Sr₂PtAu₂ (No. 12) by r2SCAN → field gradient Vzz (Pt) 19.7 ×10²¹ V/m², field gradient's asymmetry (Pt) 0.24